Calculated properties

Calculations on a sheet of SnGeSe2 in Pmc21 (1 layer) with rev-vdW-DF2 (remark: doubtful) yield an ionization energy of 4.48 eV. With DFT (PBE), we obtain for the (110) surface of AlN in Fm-3m (8.6 Å film) an ionization energy of 4.45 eV. Experimentally, AlN (P63mc) has an ionisation energy of 9.5 eV (air-exposed epitaxial film, unchanged after sputter and anneal, synchrotron ARUPS).